Relaxed structures from a DFT study of Al on Y's site next to a vacancy of O in Y2O3 (Ia-3)

They can include metastable forms and reference structures, such as a clean host or a free molecule. Learned potentials proposed many of the starting structures, and made any amorphous part.

A periodic cell (AlO95Y63, charge +2), relaxed in r2SCAN:
159
Lattice="0 -10.6089 -10.6089 10.6089 0 10.6089 -10.6089 -10.6089 0" pbc="T T T"
O -1.603 -11.881 -9.462
O -4.146 -14.339 -9.344
O -6.592 -17.085 -8.997
Y -4.973 -15.914 -7.952
Y -2.659 -13.259 -7.961
Y -0.346 -10.604 -7.96
Y -7.976 -18.543 -7.927
O -6.594 -14.755 -6.918
O -4.033 -11.766 -6.918
O 1.287 -9.456 -6.906
O -6.389 -19.675 -6.716
O -4.16 -17.502 -6.567
O -1.164 -12.216 -6.593
O -3.705 -14.634 -6.472
O -1.611 -9.326 -6.469
O -9.01 -17.181 -6.448
Y -5.307 -13.256 -5.651
Y -0.009 -7.965 -5.635
Y 2.716 -10.257 -5.354
Y -2.654 -16.246 -5.307
Y -7.957 -15.558 -5.295
Y -2.653 -10.951 -5.31
Y -5.308 -18.567 -4.992
Y 0.014 -13.251 -4.987
O -6.916 -17.193 -4.166
O -1.592 -14.632 -4.163
O 1.701 -11.9 -4.233
O -3.685 -19.909 -4.124
O -3.697 -9.335 -4.12
O 1.191 -9.017 -4.054
O -1.162 -17.513 -4.031
O -6.473 -14.302 -4.027
O -4.141 -12.213 -4.034
O -1.18 -6.927 -4.018
O -4.04 -17.063 -3.703
O 1.286 -14.751 -3.71
O -9.35 -14.748 -3.693
O -1.246 -11.766 -3.718
O 4.042 -9.445 -3.741
Y -5.651 -15.905 -2.652
Y -0.333 -15.907 -2.666
Y -2.643 -13.259 -2.671
Y 2.652 -13.26 -2.65
Y -4.962 -10.615 -2.652
Y 0.349 -10.596 -2.671
Y 5.645 -10.59 -2.658
Y 2.65 -7.955 -2.658
Y -2.661 -18.529 -2.636
Y -7.952 -13.262 -2.642
Y -2.661 -7.979 -2.617
Y -0.347 -5.325 -2.638
O -1.267 -20.046 -1.616
O 1.282 -17.065 -1.607
O -4.036 -14.739 -1.608
O -6.579 -11.766 -1.6
O 4.036 -11.764 -1.625
O -1.295 -9.501 -1.57
O 1.262 -6.483 -1.603
O -1.158 -14.307 -1.283
O -9.437 -12.215 -1.253
O 1.167 -12.215 -1.308
O 6.452 -9.002 -1.277
O 4.139 -6.907 -1.277
O -1.171 -3.711 -1.263
O -1.603 -17.178 -1.16
O 3.701 -14.643 -1.166
O -3.689 -11.896 -1.168
O 6.907 -11.884 -1.202
O 1.596 -9.335 -1.165
O -4.159 -9.035 -1.182
O -6.906 -14.619 -1.129
O -1.608 -6.602 -1.143
Y 0 -18.556 -0.341
Y 5.305 -13.263 -0.345
Y -5.298 -13.217 -0.317
Y -0.024 -7.984 -0.317
Y 2.648 -16.254 0.003
Y -2.669 -15.584 -0.049
Y -7.952 -10.952 0.002
Y 2.657 -10.943 -0.006
Y 7.958 -10.26 -0.007
Y 2.648 -5.653 -0.004
Y -2.654 -4.998 0.022
Y -2.714 -10.321 0.05
Y 0.033 -13.261 0.302
Y 5.298 -7.954 0.345
Y -5.357 -7.989 0.39
Y 0.002 -2.654 0.354
O 1.604 -14.635 1.154
O -1.608 -11.931 1.171
O 3.689 -9.328 1.157
O -3.715 -6.683 1.174
O 6.901 -6.562 1.159
O 1.656 -4.004 1.176
O 1.163 -17.522 1.281
O -4.135 -14.291 1.286
O 4.144 -12.214 1.266
O -6.351 -11.997 1.328
O -6.926 -9.391 1.279
O -1.265 -9.041 1.309
O 9.444 -8.991 1.272
O 1.14 -6.913 1.281
O -1.262 -14.787 1.587
O 1.256 -11.759 1.596
O 6.579 -9.439 1.605
O 4.022 -6.452 1.619
O -1.269 -4.151 1.607
O 1.299 -1.162 1.625
O -4.272 -9.789 1.927
Al -5.945 -10.419 2.497
Y -2.538 -13.403 2.566
Y 2.653 -13.249 2.648
Y 7.955 -7.946 2.649
Y 5.634 -5.304 2.645
Y 2.709 -2.616 2.612
Y 0.362 -15.928 2.662
Y -0.369 -10.615 2.663
Y 4.961 -10.603 2.652
Y -2.721 -8.014 2.734
Y 2.646 -7.962 2.651
Y 0.346 -5.295 2.653
O 1.259 -9.456 3.694
O -1.298 -6.495 3.678
O 9.327 -6.439 3.708
O 4.029 -4.106 3.71
O 4.122 -1.074 3.914
O 1.126 -14.277 4.024
O 4.144 -8.992 4.031
O 6.458 -6.865 4.038
O 1.211 -3.651 4.007
O -1.339 -12.197 4.06
O 3.691 -11.879 4.14
O 1.603 -6.564 4.146
O -1.593 -9.341 4.19
O 6.9 -3.914 4.151
Y 0.009 -7.938 4.965
Y 5.249 -2.703 5.015
Y 2.654 -10.264 5.305
Y 7.954 -5.645 5.326
Y 2.639 -4.968 5.3
Y -2.501 -10.867 5.501
Y 0.004 -13.277 5.664
Y 5.307 -7.957 5.653
O 6.516 -1.548 6.44
O 1.6 -11.884 6.467
O 3.703 -6.569 6.476
O 8.998 -4.028 6.471
O 1.162 -8.995 6.588
O 4.166 -3.692 6.579
O 4.033 -9.447 6.917
O 6.581 -6.472 6.932
O -1.237 -11.764 6.98
Y 0.386 -10.593 7.994
Y 2.656 -7.951 7.955
Y 4.964 -5.331 7.983
Y 7.96 -2.687 7.981
O 6.584 -4.156 9.002
O 4.158 -6.942 9.37
O 1.639 -9.318 9.48

A periodic cell (AlO95Y63), relaxed in r2SCAN:
159
Lattice="0 -10.6089 -10.6089 10.6089 0 10.6089 -10.6089 -10.6089 0" pbc="T T T"
O -1.582 -11.879 -9.448
O -4.136 -14.294 -9.337
O -6.57 -17.044 -8.976
Y -7.911 -18.617 -7.995
Y -4.954 -15.895 -7.959
Y -2.64 -13.255 -7.957
Y -0.325 -10.606 -7.956
O -6.578 -14.741 -6.912
O -4.027 -11.763 -6.913
O 1.313 -9.452 -6.913
O -6.222 -19.912 -6.772
O -4.162 -17.505 -6.577
O -1.147 -12.21 -6.58
O -8.978 -17.197 -6.474
O -3.689 -14.627 -6.459
O -1.591 -9.338 -6.465
Y 0.024 -7.958 -5.651
Y -5.307 -13.256 -5.649
Y -2.655 -16.254 -5.3
Y -7.955 -15.569 -5.312
Y -2.651 -10.948 -5.306
Y 2.682 -10.326 -5.341
Y -5.284 -18.613 -5.007
Y 0.004 -13.255 -4.954
O -6.9 -17.218 -4.188
O -3.693 -19.938 -4.136
O -1.605 -14.641 -4.145
O 1.578 -11.87 -4.113
O -3.699 -9.336 -4.134
O -1.162 -17.519 -4.026
O -6.465 -14.308 -4.027
O -4.153 -12.213 -4.027
O 1.16 -9.008 -4.033
O -1.161 -6.915 -4.035
O 4.038 -9.46 -3.751
O -4.042 -17.097 -3.713
O 1.275 -14.753 -3.694
O -9.335 -14.748 -3.695
O -1.284 -11.767 -3.699
Y -5.654 -15.932 -2.671
Y -2.644 -13.261 -2.664
Y 2.65 -13.257 -2.655
Y 5.645 -10.611 -2.653
Y 2.65 -7.971 -2.673
Y -0.342 -5.307 -2.655
Y -2.656 -18.564 -2.645
Y -0.34 -15.914 -2.649
Y -7.962 -13.257 -2.64
Y -4.962 -10.609 -2.642
Y 0.338 -10.608 -2.649
Y -2.652 -7.957 -2.648
O -1.286 -20.06 -1.609
O 1.276 -17.074 -1.602
O -4.034 -14.757 -1.618
O 4.027 -11.759 -1.61
O -1.298 -9.464 -1.585
O 1.275 -6.474 -1.616
O -6.568 -11.772 -1.534
O -1.163 -14.309 -1.27
O -9.45 -12.207 -1.279
O 1.155 -12.222 -1.264
O 6.459 -9.005 -1.274
O 4.144 -6.921 -1.288
O -1.152 -3.695 -1.274
O -1.605 -17.188 -1.154
O -6.899 -14.639 -1.159
O 3.694 -14.633 -1.151
O -3.683 -11.896 -1.174
O 6.913 -11.883 -1.162
O 1.604 -9.336 -1.161
O -4.151 -9.007 -1.247
O -1.606 -6.58 -1.161
Y -5.263 -13.277 -0.372
Y 0.004 -18.568 -0.342
Y 5.303 -13.26 -0.345
Y -0.012 -7.966 -0.342
Y 2.654 -16.261 0.01
Y -2.647 -15.576 0.003
Y 2.644 -10.957 0.002
Y -7.957 -10.876 0.012
Y -2.702 -10.27 0.024
Y 7.96 -10.268 0.001
Y 2.653 -5.651 -0.001
Y -2.647 -4.96 0.003
Y -5.339 -7.955 0.35
Y 5.302 -7.962 0.343
Y 0.025 -2.652 0.343
Y -0.011 -13.258 0.353
O -7.065 -9.153 0.957
O 1.595 -14.64 1.16
O -4.166 -14.32 1.249
O -1.627 -11.871 1.156
O 3.694 -9.34 1.16
O -3.687 -6.588 1.167
O 6.916 -6.586 1.157
O 1.614 -4.036 1.17
O 1.168 -17.533 1.286
O 4.139 -12.22 1.274
O -1.218 -9 1.28
O 9.456 -9.004 1.278
O 1.152 -6.926 1.271
O -1.303 -14.732 1.627
O 1.258 -11.765 1.617
O 6.58 -9.452 1.61
O 4.029 -6.475 1.6
O -1.27 -4.143 1.608
O 1.324 -1.156 1.609
O -4.155 -9.495 1.737
Y -2.716 -13.223 2.618
Y 0.341 -5.31 2.647
Y 5.641 -5.308 2.649
Y 0.346 -15.921 2.653
Y 2.646 -13.259 2.652
Y -0.367 -10.605 2.656
Y 4.957 -10.61 2.652
Al -5.329 -10.531 2.713
Y -2.68 -7.952 2.675
Y 2.649 -7.96 2.651
Y 7.961 -7.96 2.654
Y 2.638 -2.64 2.734
O -4.163 -11.598 3.671
O 1.264 -9.453 3.691
O -1.289 -6.467 3.698
O 9.337 -6.465 3.696
O 4.021 -4.184 3.69
O 1.153 -14.304 4.03
O -1.224 -12.216 4.02
O 4.144 -8.999 4.033
O 6.465 -6.908 4.032
O 1.143 -3.709 4.03
O 3.693 -11.879 4.143
O 1.603 -6.583 4.144
O 6.907 -3.992 4.125
O -1.616 -9.33 4.156
O 3.527 -1.473 4.338
Y -0.003 -7.955 4.962
Y 5.261 -2.638 4.962
Y -2.678 -10.938 5.307
Y 2.648 -10.262 5.303
Y 7.957 -5.639 5.296
Y 2.652 -4.969 5.311
Y -0.014 -13.259 5.639
Y 5.305 -7.956 5.652
O 1.605 -11.886 6.459
O 3.695 -6.588 6.464
O 9 -4.03 6.462
O 1.161 -8.996 6.57
O 4.149 -3.712 6.588
O 6.46 -1.606 6.571
O -1.286 -11.767 6.9
O 4.029 -9.461 6.923
O 6.583 -6.463 6.91
Y 0.335 -10.61 7.947
Y 2.653 -7.958 7.963
Y 4.965 -5.302 7.96
Y 7.957 -2.653 7.955
O 6.583 -4.144 9.004
O 4.15 -6.895 9.33
O 1.57 -9.345 9.412
